DFT results

compound  space group  method  largest atomic moment [μB]  magnetisation [T]  lead of parallel spins over the best other order [meV per magnetic atom]
Cu3CrF12  R-3c  r²SCAN+U  2.12  0.00  -172
Li8IrO6  R-3  DFT (r2SCAN)  0.50  0.00  -1